DFT results

RuIr3Si8 [Cmmm] was studied in PET-OMat-S (machine-learned potential), where its compression modulus equals 183 GPa.